rev-vdW-DF2 predicts that the (100) surface of SrMgGaGe2 (space group I-4m2) (4.3 Å film) (remark: doubtful: it includes the strain energy of another functional's geometry) has a specific surface energy of 0.81 J m⁻². r2SCAN+SOC predicts that HfPd8Al2 (space group Immm) (remark: doubtful: it includes the strain energy of another functional's geometry) has a formation energy per atom of -0.74 eV/atom. MACE-MPA-0 (machine-learned potential) gives a Mn_Cu center in AgCuAl6 (space group Fm-3m) (1 in 4) a ΔE_sub of -0.38 eV. DFT (r2SCAN) gives Mo2Co3Rh3 (space group Pm) (remark: doubtful: it includes the strain energy of another functional's geometry) a formation energy per atom of -0.07 eV/atom. DFT-PBEsol predicts that Mn substituting for Mg in Mg2PdZn5 (space group I4/mmm) (1 in 8) (remark: doubtful) has a total magnetization of the cell of 2.889 μB. DFT-PBEsol gives a neutral H_i center in MgCdZn4Te6 (space group P1) (36-atom cell) (remark: doubtful: the moment doesn't fit the electron count, so bands are partly filled on this k-mesh) a theoretical maximum bandgap in the neighbourhood of the Fermi energy of 1.057 eV and a theoretical energy gap between occupied and unoccupied states of 0.000 eV. OFR2 gives Ba4Sr2Ca3 (space group C2/m) a near-Fermi-level density of states (DOS, window half-width ≈ 0.2 eV) of 1.598 states/eV per atom. hybrid DFT (HSE06) gives a neutral V_Li center in LiYW2O8 (space group P2/c) (48-atom cell) a theoretical maximum bandgap in the neighbourhood of the Fermi energy of 4.237 eV, a theoretical energy gap between occupied and unoccupied states of 0.000 eV, a total magnetization of the cell of 1 μB and a largest local spin magnetic moment μ_spin of 0.279 μB.